gaseous AuI2, name: gold diiodide by ωB97X-D3(BJ) => central atom–ligand distance d(Au–I) 2.484 Å, I-Au-I bond angle 180 deg